Calculated properties

NaK3N4Cl2 (Cm) / PET-MAD-S 1.6 (machine-learned potential) / shear modulus (Hill average): 12.00 GPa / Young's modulus (Hill average): 29.95 GPa / highest zone-centre vibration of the computed cell: 1946 cm⁻¹ / energy of mixing from K2N2Cl and Na2N2Cl in the C2/m structure: 13.41 meV/atom / Poisson's ratio (Hill average): 0.248 / longitudinal speed of sound in a polycrystal: 4.195 km/s
Al4PAs2Sb (R3m) / PET-OMat-S (machine-learned potential) / shear modulus (Hill average): 36.05 GPa / Young's modulus (Hill average): 90.84 GPa / elastic constant C11: 114.3 GPa / elastic constant C12: 37.03 GPa / elastic constant C13: 33.86 GPa / elastic constant C33: 130.6 GPa
mercury zinc selenide (HgZn5Se6) (C222) / Stillinger-Weber (force field) / shear modulus (Hill average): 26.88 GPa / Young's modulus (Hill average): 70.93 GPa / Poisson's ratio (Hill average): 0.319 / longitudinal speed of sound in a polycrystal: 4.152 km/s / transverse speed of sound in a polycrystal: 2.139 km/s / elastic Debye temperature: 248.7 K
intermetallic TiAg5 (P4/mmm) / EAM (force field) / shear modulus (Hill average): 29.98 GPa / Young's modulus (Hill average): 82.05 GPa / elastic constant C11: 163.2 GPa / elastic constant C12: 61.75 GPa / elastic constant C13: 91.78 GPa / elastic constant C33: 120.2 GPa
scandium thallium indium sulfide (Sc6Tl2InS3) (C2/m) / MACE-MPA-0 (machine-learned potential) / shear modulus (Hill average): 40.16 GPa / Young's modulus (Hill average): 101.5 GPa / Poisson's ratio (Hill average): 0.264 / longitudinal speed of sound in a polycrystal: 4.645 km/s / transverse speed of sound in a polycrystal: 2.631 km/s / elastic Debye temperature: 314.6 K
RbKAuAs (Ama2) / PET-OMAD-S (machine-learned potential) / shear modulus (Hill average): 9.48 GPa / Young's modulus (Hill average): 24.51 GPa / Poisson's ratio (Hill average): 0.292 / longitudinal speed of sound in a polycrystal: 2.438 km/s / transverse speed of sound in a polycrystal: 1.321 km/s / elastic Debye temperature: 140.8 K
cesium potassium palladium germanide (CsKPdGe2) (P-6m2) / rev-vdW-DF2 / shear modulus (Hill average): 6.95 GPa / Young's modulus (Hill average): 18.36 GPa / Poisson's ratio (Hill average): 0.321
ZrSeH2 (R3m) / PBEsol / shear modulus (Hill average): 70.92 GPa / Young's modulus (Hill average): 175.0 GPa / elastic constant C11: 234.2 GPa / elastic constant C12: 65.73 GPa / elastic constant C13: 36.90 GPa / elastic constant C33: 239.5 GPa